adsorbate-free TiN(100) paired with non-crystalline HfO2 bearing 6.7 OH per square nanometre, initial uptake of MoO2Cl2 after the inhibitor pyridine (100 Pa; a full layer wherever it stays), at 10 Pa precursor by transition-state theory on rev-vdW-DF2//r2SCAN+rVV10 (no better than guessing on published processes) (remark: this method missed its lab check on sticking probabilities; first steps on ideal surfaces, not a film's selectivity; one patch of a glass that a learned potential made; the limits are for a further step that takes 1 s or no time; this approach missed its lab check on selectivity; uptake on TiN(100) is rough) => lower limit of log10 of the uptake rate on TiN(100) over that on HfO2 (250 °C) -7.7, lower limit of log10 of the uptake rate on TiN(100) over that on HfO2 (400 °C) -9.9, upper limit of log10 of the uptake rate on TiN(100) over that on HfO2 (250 °C) -5.2, upper limit of log10 of the uptake rate on TiN(100) over that on HfO2 (400 °C) -5.0